Simulation summary

formula & symmetry & case & functional & remark & formation energy [eV] \\
\hline
ordered YSc$_{0.5}$Al$_{0.5}$N$_{2}$ & R$\bar{3}$m & $\mathrm{Al_{Sc}}^{0}$ defect, 32-atom simulation cell, with respect to the elemental phases & optB88-vdW & doubtful: it includes the strain energy of another functional's geometry & 2.25 \\
Cd$_{5}$HgSe$_{5}$Te & P3m1 & $\mathrm{V_{Cd}}^{0}$ defect (site 1 of 5), 36-atom simulation cell, with respect to the elemental phases & GGA-PBE & doubtful: it includes the strain energy of another functional's geometry & 1.59 \\
MoN & P6$_{3}$/mmc & $\mathrm{V_{Mo}}^{0}$ defect (site 1 of 2), molybdenum-rich, 32 atoms/cell & PBE+rVV10L & doubtful: it includes the strain energy of another functional's geometry & 0.89 \\
cubic SiP$_{2}$ & - & $\mathrm{V_{P}}^{0}$ defect, phosphorus-rich, 24 atoms/cell & PET-OMat-S (machine-learned potential) & - & 1.68 \\
HfZr$_{3}$CN$_{3}$ & R3m & $\mathrm{H_{i}}^{0}$ defect, 32-atom simulation cell, with respect to the elemental phases & GGA-PBE & - & 1.30 \\
InAl2N3 & P3m1 & neutral O interstitial, 36-atom cell, from the pure elements & GGA-PBE & doubtful: it includes the strain energy of another functional's geometry & 0.70 \\
β-MnO$_{2}$ & P4$_{2}$/mnm & $\mathrm{V_{O}}^{0}$ defect, oxygen-rich, 24 atoms/cell & GGA-PBEsol & - & 3.04 \\
Sb$_{2}$Se$_{3}$ & - & $\mathrm{V_{Se}}^{0}$ defect (site 2 of 3) in a sheet, selenium-rich, 30 atoms/cell & SevenNet-0 (machine-learned potential) & - & 0.85 \\
Co$_{3}$Ni$_{2}$Si$_{10}$ & C2/m & $\mathrm{V_{Si}}^{0}$ defect (site 2 of 5), 45-atom simulation cell, with respect to the elemental phases & GGA-PBEsol & - & 2.34 \\
low cristobalite (SiO$_{2}$) & - & $\mathrm{Si_{i}}^{0}$ defect, silicon-rich, 24 atoms/cell & LDA & - & 4.38 \\
Ge3Si3N8 & Imm2 & neutral Ge vacancy (4-fold site), 28-atom cell, from the pure elements & LAK & doubtful: it includes the strain energy of another functional's geometry & 7.60 \\
In$_{3}$Cu$_{5}$O$_{4}$ & P2 & $\mathrm{H_{i}}^{0}$ defect, 24-atom simulation cell, with respect to the elemental phases & GGA-PBE & - & -0.10 \\
Hf$_{2}$TiSnO$_{8}$ & Immm & $\mathrm{V_{O}}^{0}$ defect (next to 2 Hf and 1 Sn), 24-atom simulation cell, with respect to the elemental phases & GGA-PBE & doubtful: it includes the strain energy of another functional's geometry & 4.44 \\
BiSb$_{5}$Te$_{9}$ & P1 & $\mathrm{Sb_{Te}}^{0}$ defect (site 9 of 9), 30-atom simulation cell, with respect to the elemental phases & PBE+D3(BJ) & - & 0.74 \\
SrAgAs & P6$_{3}$/mmc & $\mathrm{V_{Ag}}^{0}$ defect, 24-atom simulation cell, with respect to the elemental phases & PET-MAD-S 1.6 (machine-learned potential) & - & 0.27 \\
PtCuAl$_{3}$ & P3m1 & $\mathrm{V_{Pt}}^{0}$ defect, biaxially strained by +2% in the (0001) plane, supercell of 45 atoms, pure-element chemical potentials & PET-OMat-S (machine-learned potential) & - & 3.39 \\